DFT results

crystal  symmetry  system  theory  result
LiCu<sub>3</sub>MnS<sub>4</sub>  P-43m  -  r²SCAN  N(E) within ~0.4 eV of E<sub>F</sub> 0.417 states/eV per atom; DOS spin polarization near E<sub>F</sub> 91.87 %; maximum local spin moment 3.202 μ_B
ZrNiCuAl  P-3m1  neutral antisite zirconium on the copper sublattice (Zr<sub>Cu</sub>), 32 atoms/cell  AM05  N(E) within ~0.4 eV of E<sub>F</sub> 0.604 states/eV per atom
TaAu<sub>2</sub>Cu  P4/mmm  neutral antisite gold on the tantalum sublattice (Au<sub>Ta</sub>), 32 atoms/cell  r2SCAN+rVV10  N(E) within ~0.4 eV of E<sub>F</sub> 0.519 states/eV per atom
TiPd5Sb  P4/mmm  neutral Pd-on-Sb antisite, 28-atom cell  r²SCAN  N(E) within ~0.4 eV of E<sub>F</sub> 0.268 states/eV per atom